DFT results

[r²SCAN+U shifted to the HSE06 gap] Ba2Mn2O5 in Pbam: zero-frequency electronic refractive index = 2.23, high-frequency dielectric constant = 4.97, RI at 589 nm = 2.37, Δn(λ → ∞) = 0.005, Δn(589 nm) = 0.045, constringence = 9.6
[HSE06 hybrid DFT] rhombohedral potassium metathioborate in R-3c: calculated smallest valence-to-conduction band separation at the same k-point = 3.76 eV, calculated SOC-corrected band gap = 3.76 eV
[r2SCAN meta-GGA] cubic Cs2Ba2(CO3)3 in I2_13: mean Bader charge on cesium atoms = 0.89 e, mean Bader charge on barium atoms = 1.68 e, mean Bader charge on carbon atoms = 2.31 e, mean Bader charge on oxygen atoms = -1.34 e
[r2SCAN meta-GGA] orthorhombic Mg2AgIn in Pmm2: formation enthalpy = -0.15 eV atom⁻¹
[r2SCAN meta-GGA] cubic La2Y2Pt3 in I2_13: R(450 nm) = 28 %, R(550 nm) = 60 %, R(633 nm) = 65 %, R(650 nm) = 65 %
[r²SCAN+U] cubic BaCu3Ti4O12 in Im-3: Ti-site field-gradient asymmetry parameter = 0.00, magnitude of e²qQ/h at the Ti site = 3.68 MHz, Ti NQR frequency ν_NQR (highest line) = 0.789 MHz, main component V_zz of the EFG tensor at O = -3.99 ×10²¹ V/m², O-site field-gradient asymmetry parameter = 0.49, magnitude of e²qQ/h at the O site = 2.47 MHz
[r2SCAN meta-GGA] Zr5Mn in P4/mmm: ⟨μ_spin(Mn)⟩ including induced moments = 3.38 μ_B
[r2SCAN meta-GGA] hexagonal Y3Mg3PtCuGa in P-6: hyperbolic spectral bandwidth Δ(ħω) = 0.00 eV, avg. Im ε_inter for λ from 800 to 2500 nm = 35